Simulation summary

| compound | space group | theory | result |
|---|---|---|---|
| Sr2Cd(BO3)2 | C2/m | r2SCAN meta-GGA | B-site V_zz 2.67 ×10²¹ V/m²; EFG asymmetry (B) 0.10; magnitude of C_Q(B) 2.62 MHz; highest-frequency B NQR line 1.31 MHz |
| RhPtAuIn | Pmmm | r2SCAN meta-GGA | spectral extent of optical hyperbolicity 0.00 eV; average imaginary part of the interband relative permittivity (800–2500 nm) 29 |
| Sr2O(SO4) | C2/m | r2SCAN meta-GGA | band gap pressure coefficient 13.6 meV/GPa; calculated derivative of the band gap with respect to ln V -0.56 eV; calculated derivative of the smallest direct gap with respect to ln V -0.69 eV; bulk modulus B 41.1 GPa |
| TaCr | P63/mmc | r2SCAN meta-GGA | Fermi-level DOS projected onto Ta 5d orbitals (per eV per Ta atom) 0.44; Fermi-level DOS projected onto Cr 3d orbitals (per eV per Cr atom) 0.70 |
| TaNb2V | P4/mmm | r2SCAN meta-GGA | Fermi-level DOS projected onto Ta 5d orbitals (per eV per Ta atom) 0.93; Fermi-level DOS projected onto Nb 4d orbitals (per eV per Nb atom) 1.12; Fermi-level DOS projected onto V 3d orbitals (per eV per V atom) 1.33 |
| Sc6CuIn3 | P21/m | r2SCAN meta-GGA | volume 21.8 Å^3/atom |
| PtS2Cl8 | P21/c | r2SCAN+rVV10 | average atomic basin volume of platinum from Bader analysis 14.9 Å^3; average atomic basin volume of sulfur from Bader analysis 16.5 Å^3; average atomic basin volume of chlorine from Bader analysis 27.4 Å^3 |
| WRuIr2 | Cmcm | r2SCAN meta-GGA | shear modulus μ 224 GPa; Young modulus 558 GPa; Poisson's ratio ν 0.25; density ρ 19.5 g/cm³; bulk modulus B 371 GPa; universal anisotropy index A^U 0.07 |